Computed values

When RuCpEt(CO)2 adsorbed on bare W(110) (adsorbed as the whole molecule, 0.88 per square nanometre) is calculated with r2SCAN+rVV10, the shortest Ru_ads–W_surf bond distance is 2.77 Å, the shortest C_ads–W_surf bond distance is 2.05 Å, the shortest O_ads–W_surf bond distance is 2.15 Å, the shortest H_ads–W_surf bond distance is 1.92 Å, the largest change in d(Ru–C) from the free to the adsorbed molecule is 0.278 Å and the largest change in d(C–O) from the free to the adsorbed molecule is 0.212 Å.